formula & space group & system & theory & remark & computed E$_{gap}$ [eV] & experimental value \\
\hline
As$_{6}$CsNaSi$_{5}$Sn & P2$_{1}$/m & - & r2SCAN & - & 1.42 & - \\
Cr2B2P & C2/m & - & r2SCAN & - & 0.00 & - \\
Mo2ReAl & Fm-3m & - & r2SCAN & - & 0.00 & - \\
CaPdSn2O6 & Cmmm & - & HSE06 & - & 1.94 & - \\
Ca5Ti2N6 & C2/m & - & HSE06 & - & 2.96 & - \\
HoOPZn & R$\bar{3}$m & - & an optimally tuned hybrid & 4f levels left out & 2.05 & - \\
AsNa$_{3}$O$_{3}$S & R3c & - & HSE06 & - & 4.82 & - \\
BaCs$_{2}$Si$_{2}$SrTe$_{6}$ & C2 & - & HSE06 & - & 2.71 & - \\
Ca2Sn & P-62m & - & HSE06 & - & 0.33 & Ca2Sn (PbCl2 type, Pnma): band gap = 0.9 eV \\
TiO(SO$_{4}$)·H$_{2}$O & P2$_{1}$2$_{1}$2$_{1}$ & - & HSE06 & - & 4.20 & - \\
Mg$_{5}$SSe$_{3}$Te & R3m & - & HSE06+D3 & - & 1.09 & - \\
Cd$_{2}$Sn$_{7}$Te$_{10}$ & R$\bar{3}$m & - & r2SCAN & - & 0.00 & - \\
M′-type neodymium tantalate & - & - & HSE06 & 4f levels left out & 5.59 & - \\
Ag2ThF6 & P-62m & - & r2SCAN+rVV10 & - & 2.95 & - \\
Ba$_{2}$O$_{7}$Ra$_{2}$ & P4/nmm & - & HSE06 & - & 3.08 & - \\
CuMg$_{23}$Mo$_{7}$N$_{32}$Re & Cm & - & r2SCANh & - & 2.63 & - \\
Hg$_{5}$K$_{9}$Te$_{5}$Tl & I$\bar{4}$ & - & G0W0 with spin-orbit coupling & - & 2.08 & - \\
Al$_{3}$BCaO$_{7}$ & P$\bar{1}$ & - & HSE06 & - & 6.51 & - \\
Al$_{3}$InP$_{4}$ & Pmc2$_{1}$ & - & r2SCAN & - & 1.97 & - \\
Cs4Sb4TeS7 & P-1 & - & HSE06 & - & 2.36 & - \\
Ge$_{4}$Lu$_{7}$O$_{20}$Tl & Pc & - & HSE06 & - & 3.83 & - \\
BiFO$_{2}$Zn & P4mm & - & HSE06 & - & 2.57 & - \\
Mg$_{6}$Pt$_{5}$Zn$_{2}$ & Fd$\bar{3}$m & no spin & r2SCAN & - & 0.00 & - \\
Sc2Si2Te3S3 & P1 & - & HSE06 & - & 1.69 & - \\
GeS$_{24}$Sc$_{24}$Te$_{11}$ & Pmmm & - & HSEsol & - & 0.55 & - \\
spinel magnesium orthosilicate & - & - & HSE06 & - & 7.05 & Mg2SiO4 (forsterite, Pnma): band gap = 8.8 eV \\
LaLuO$_{5}$Ti & P2$_{1}$/c & - & HSE06 & - & 5.44 & - \\
AlGa$_{4}$Ir$_{6}$Zn & P4mm & - & r2SCAN & - & 0.00 & - \\
Na14Cd3Sb4O20 & P1 & - & HSE06 & - & 3.49 & - \\
Na2AcF5 & Cmcm & - & PBE0 & - & 8.92 & - \\
Ru$_{3}$Ti$_{3}$W & R$\bar{3}$ & - & r2SCAN & - & 0.00 & - \\
LiGdH2O & Pnma & - & HSE06 & - & 4.28 & - \\